Calculated properties

* O24Ti7Zr5 in Pc, V_Zr center, 2a position with (x, y, z) = (0.78, 0.25, 0.72): r²SCAN with HSE06 band edges trap level Et − Ev (4+/3+) 0.83 eV, trap depth Ec − Et (4+/3+) 4.01 eV, trap level Et − Ev (0/2-) 1.58 eV, trap depth Ec − Et (0/2-) 3.25 eV, trap level Et − Ev (2-/4-) 1.72 eV, trap depth Ec − Et (2-/4-) 3.12 eV